Simulation summary

amorphous-phase In2O3, In atom (bonded to 6 O; 3.95 Å from the defect) at an O vacancy (charge 0; the missing O was bonded to 3 In; nearest metals In at 1.9 Å, In at 2.4 Å, In at 3.1 Å, In at 3.7 Å and In at 3.8 Å)
functional: HSE06 on r2SCAN geometries
remark: such values missed their lab check, which had only other elements; a learned potential made the glass; the structure isn't a minimum in HSE06; it may ionize in a larger cell; includes a lasting rearrangement of the glass
nuclear quadrupole interaction constant C_Q(¹¹⁵In): -340 MHz

second transition state in the aqueous cleavage of the Si-Si bond of Si(SiH3)2(OH)-SiH3 (a cluster model of silicon) by OH⁻ with N(CH3)4⁺, 3 further explicit waters, etchant at 1 mol/L, its parts already together, associative path; at this point: Si-Si breaks
functional: ωB97M-V/SMD//B3LYP-D4
Wiberg bond index (WBI) for the Si-Si bond to the departing group: 0.07
IAO atomic charge at the Si centre: 1.05 e
q_IAO(leaving Si): -0.29 e

GaN, interstitial P diffusion, path: the lowest for long-range travel within one plane, charge +3
functional: HSE
remark: not checked against measurements
ΔP_min, lowest principal value of the transition-state elastic dipole tensor less the orientational average of the ground-state one (P > 0 for expansion): -15.6 eV
intermediate principal value of the saddle-point elastic dipole tensor relative to the orientation-averaged ground state (positive = expansive): 5.5 eV
max. principal value of the migration dipole tensor, transition state minus orientational average of the ground state (> 0 for expansion): 19.0 eV

Si0.5Ge0.5(100), with OH on each dimer's Si and H on its Ge, on alternate sides of the row, C atom (in C2H6In; bonded to 3 H and In; one of 2 alike) of reacted InMe3 (split into C2H6In (on Ge and O) and CH3 (on Si)), coverage 0.82 per nm²
functional: PBEsol ΔSCF on r2SCAN+rVV10 geometries
remark: its lab check passed, but had no case like this; one random arrangement of the alloy; other products may be lower
C 1s core ionization energy (relative to the vacuum level of the surface with no adsorbate, calibrated using one experimental peak): 288.01 eV

dissociation of adsorbed CH2CCHCCH2 into adsorbed CH2CCHCCH and H on the Al/Rh-terminated RhAl(110) surface
functional: harmonic transition-state theory on rev-vdW-DF2
remark: this method missed its lab check on barriers; the barrier may be far too high, as the path may not begin at the reactant's lowest pose
log10(k_f/s⁻¹) at 200 °C: 5.4
log10(k_f/s⁻¹) at 300 °C: 6.8
log10(k_f/s⁻¹) at 400 °C: 7.8
log10 of the reverse rate coefficient in s⁻¹ per surface site at 300 °C, for unit coverages of the reacting species: 7.1

amorphous indium gallium zinc oxide with an atomic ratio of In:Ga:Zn = 3:1:2, Zn atom (bonded to 5 O at 1.98 to 2.42 Å), defect-free, quenched sample 5
functional: r2SCAN with semicore states
remark: such values missed their lab check; a learned potential made the glass; the sign means little, as η is near 1
⁶⁷Zn quadrupole coupling C_Q (eQV_zz/h): -8.0 MHz

anatase TiO2, Sb incorporated on the Ti sublattice (Sb_{Ti}), charge +1, atom: O with 1 Sb at 1.98 Å and 2 Ti at 2.01 Å, 2.0 Å from the defect
functional: r2SCAN ΔSCF
remark: such values missed their lab check
O 1s core-level shift relative to the perfect crystal: 0.45 eV
O 1s initial-state CLS vs. defect-free bulk: 0.26 eV
final-state contribution to the O 1s core-level shift relative to the perfect crystal: 0.19 eV

a-SiO2 (4.1 OH/nm²), reaction [C4H10O3P]* + Ru(tmm)(CO)3 → [C4H10O3P]Ru(tmm)(CO)2* + CO (Ru(tmm)(CO)3 = tricarbonyl(trimethylenemethane)ruthenium) at a full inhibitor layer of butylphosphonic acid (bound by BuPO3H2 + OH* → PC4H10O3* + H2O; 3.4 per nm²), less one molecule per cell,, 1.45 nm² cell, gas at 10 Pa
functional: transition-state theory on optB88-vdW//r2SCAN+rVV10
remark: not checked against measurements; an unconfirmed saddle; one patch of a glass that a learned potential made; the slab has a lower form; with estimated vibrations
activation energy of the reaction from the adsorbed state, from the local Arrhenius slope at 250 °C: 1.58 eV
log10 of the rate constant from the adsorbed state in s⁻¹ at 250 °C: -3.3
decadic logarithm of the reverse reaction rate constant, k in s⁻¹, at 250 °C: 8.4
base-10 logarithm of the reactive sticking coefficient, 250 °C: -12.8

H-terminated Si(100)-(2×1), one H per dimer atom, etch step (*Ge)2(*SiH)SiH + H(g) → (*Ge)(*SiH)SiH2 + *Ge• (H• breaking the Si-Ge back bond, from the Si side; Ge in place of two of the site's Si neighbours), 1.18 nm² cell
functional: rev-vdW-DF2//r2SCAN+rVV10
remark: not checked against measurements
reaction energy from the separated reactants to the product: -1.29 eV

reaction Ti(N(CH3)2)4(g) + 7/2 [AlH(CH3)2]2(g) → TiAl2(s) + 4 Al(N(CH3)2)(CH3)2(g) + AlH2(CH3)(g) + 5 CH4(g)
functional: RPBE//rev-vdW-DF2
remark: this method missed its lab check, putting depositions too far uphill
ΔE_rxn (electronic): -1.82 eV
reaction Gibbs energy at 200 °C with all gaseous species at partial pressures of 1 bar: -4.85 eV
reaction Gibbs energy at 300 °C with all gaseous species at partial pressures of 1 bar: -5.52 eV
reaction Gibbs energy at 400 °C with all gaseous species at partial pressures of 1 bar: -6.16 eV

low-density amorphous structure of InGaZnO4 at 5.24 grams per cubic centimetre, O atom (bonded to 1 In, 1 Ga and 2 Zn; 3.42 Å from the defect) at an O vacancy holding one H (charge -1; as H on metal; the missing O was bonded to 1 Ga and 2 Zn; nearest metals Zn at 1.6 Å, Ga at 1.7 Å, Zn at 2.1 Å, Zn at 2.8 Å and Zn at 3.7 Å)
functional: r²SCAN
remark: not checked against measurements; a learned potential made the glass; it may ionize in a larger cell; metals trap two of the electrons, and in HSE06 such forms are almost never as stable as charge +1; without the cell's charged background, about 0.2 eV higher per unit of positive charge; with the core hole its sign may differ
initial-state chemical shift of the O 1s binding energy from its mean in the defect-free film: 0.10 eV
initial-state contribution to the O 1s binding energy shift, referenced to the same atom with no defect present: -0.17 eV

disordered RuO2 layer on Ru(0001), with 3.8 OH per nm² (a model of ruthenium's native oxide), reaction O-[C3H9Si]* + MoCl5 → O-MoCl4* + [C3H9Si]Cl at a full inhibitor layer of (dimethylamino)trimethylsilane (bound by SiMe3(NMe2) + H* → SiC3H9* + C2H7N; 2.5 per nm²), less one molecule per cell,, 1.57 nm² cell
functional: r2SCAN+rVV10
remark: not checked against measurements; a surface atom is drawn up, over an unknown barrier; an unconfirmed saddle; one patch of a glass that a learned potential made; other bonds change too
E_TS relative to the separated reactants: 0.68 eV
barrier height measured from the adsorbed state: 2.21 eV